Calculated properties

SrPbMg2O2S2 (space group P3m1) by rVV10 (remark: without LO-TO splitting) → highest optical phonon frequency at Γ 619 cm^-1
NaTl2GaF6 (space group P-3m1) by PET-MAD-S 1.6 (machine-learned potential) → isotropic shear modulus μ (Hill approximation) 8.92 GPa, Hill-averaged Young's modulus 22.14 GPa, C11 32.18 GPa, C12 9.92 GPa, C13 -1.36 GPa, C33 49.73 GPa
InBiCl6 (space group P312) by rVV10 (remark: without LO-TO splitting) → highest optical phonon frequency at Γ 244 cm^-1
Ni2CuIn (space group P4/mmm) by LDA → lowest zone-center optical phonon frequency (negative if imaginary) 127.5 cm^-1
Zr2N2O (space group I4/mmm) by SevenNet-l3i5 (machine-learned potential) → isotropic shear modulus μ (Hill approximation) 31.87 GPa, Hill-averaged Young's modulus 88.97 GPa, C11 162.6 GPa, C12 121.5 GPa, C13 124.1 GPa, C33 236.2 GPa
ordered Ba0.5Ca0.5LiP (space group P-3m1) by PBEsol → E_form -1.0 eV/atom
CsKNaSb (space group P-3m1) by DD-r2SCANH → calculated energy band gap 1.4 eV
BaCuSi2P3 (space group P21/m) by HSE06 → calculated energy band gap 1.1 eV
HfSiGe2O8 (space group P2/m) by PET-OMat-S (machine-learned potential) → mean atomic volume 10 Å3/atom
WCuAl (space group Imma) by HSE06 (remark: doubtful: it includes the strain energy of another functional's geometry) → E_form -0.1 eV/atom
FeSb2 (space group I4/mcm), on the lattice of FeBi2 by TM → net spin moment 0.8 μ_B/atom
ordered FrMnBr0.5Cl2.5 (space group Amm2) by r2SCAN+rVV10 (remark: not the ground state) → E_form -2.0 eV/atom